Simulation summary

With r2SCAN+rVV10, we obtain for gray Se a heat of formation of 0.00 eV per atom. Experimentally, Se (amorphous) has a formation enthalpy of 5 kJ/mol, or 0.052 eV/atom (relative to trigonal Se).